DFT results

[r2SCAN] Ti5ZrHf2N8 (R3m), carbon substituting for nitrogen (site 2 of 8), 12.5% C: density of states N(E) averaged over approximately E_F ± 0.4 eV = 0.361 states/eV per atom
[r2SCAN] half-Heusler BiPdYb, neutral ytterbium on the bismuth site, 24-atom cell (remark: doubtful): density of states N(E) averaged over approximately E_F ± 0.4 eV = 6.095 states/eV per atom
[optPBE-vdW] Zr5Ti3N8 (Cmm2), Mo substituting for Zr (site 1 of 4), 1 in 10: density of states N(E) averaged over approximately E_F ± 0.4 eV = 0.384 states/eV per atom
[HSEsol] ScAuAl (P-62c), Zn substituting for Au (next to 6 Al and 3 Sc), 1 in 12: density of states N(E) averaged over approximately E_F ± 0.4 eV = 0.300 states/eV per atom
[r2SCAN] Al4ScY5 (P4/mmm): density of states N(E) averaged over approximately E_F ± 0.4 eV = 0.682 states/eV per atom
[HSE06] Al3Cu2PdZr2Sc (Amm2): density of states N(E) averaged over approximately E_F ± 0.4 eV = 0.495 states/eV per atom
[r2SCAN] Zr4C2NO (R-3m), neutral hydrogen interstitial, 32-atom cell: density of states N(E) averaged over approximately E_F ± 0.4 eV = 0.288 states/eV per atom
[PBEsol] GaHf2As3 (P-4m2), aluminum substituting for gallium, 1 in 8: density of states N(E) averaged over approximately E_F ± 0.4 eV = 0.341 states/eV per atom
[PBEsol] Ni11PdPtFe3 (Pmm2), aluminum substituting for iron (site 1 of 3), 1 in 6: density of states N(E) averaged over approximately E_F ± 0.4 eV = 1.024 states/eV per atom, electron spin polarization in an energy window around E_F = -51.42 %, total magnetic moment per cell = 28.1 Bohr magnetons, maximum site-projected spin moment = 2.927 Bohr magnetons
[vdW-DF-cx] Ga4PAsSb2 (R3m): density of states N(E) averaged over approximately E_F ± 0.4 eV = 0.048 states/eV per atom
[HSE03] Ta2LaN4 (Cmcm), neutral tantalum-site vacancy, 42-atom cell: density of states N(E) averaged over approximately E_F ± 0.4 eV = 0.038 states/eV per atom
[PBEsol] BiHfMg (I4/mmm), titanium substituting for hafnium, 1 in 10: density of states N(E) averaged over approximately E_F ± 0.4 eV = 0.465 states/eV per atom
[r2SCAN] CuPtScMg (F-43m), neutral platinum-site vacancy, 32-atom cell: density of states N(E) averaged over approximately E_F ± 0.4 eV = 0.549 states/eV per atom
[r2SCAN] Rh3IrCr12 (Fm-3): density of states N(E) averaged over approximately E_F ± 0.4 eV = 1.366 states/eV per atom, ΔH_mix relative to Cr3Ir (Pm-3n) and Cr3Rh (Pm-3n) = -0.765 meV/atom
[HSE12s] GaZnSc2 (P4/mmm): density of states N(E) averaged over approximately E_F ± 0.4 eV = 0.480 states/eV per atom
[r2SCAN] Ir2LaGe (I41/amd), silicon substituting for germanium, 12.5% Si: density of states N(E) averaged over approximately E_F ± 0.4 eV = 0.373 states/eV per atom